## Si2GeO6 in C222, -1% biaxial strain in the (010) plane
PET-MAD-S 1.6 (machine-learned potential) results
strain energy Es: 1.514 meV per atom
mean in-plane stress σ∥ (positive = tensile): -1.734 GPa